Computed values

FeTeSe in P213, no spin / r2SCAN meta-GGA / E_form -0.12 eV/atom
Au₃SbS₃ in R3c, #161 / r2SCAN meta-GGA / crystallographic density Dx 8.37 g cm⁻³ / energy relative to competing phases 3 meV atom⁻¹ / cohesive energy (E_coh) 3.27 eV/atom
Hg₂CdSe₃ in Imm2, #44 / HSE06 hybrid DFT / calculated band gap 0.36 eV
Co₂I₃Cl in P2₁, #4 / r2SCAN+rVV10 / average volume per atom 32.9 Å³/atom